Calculated properties

[LDA] B3AsPSb (space group Cm): computed bandgap energy = 0.71 eV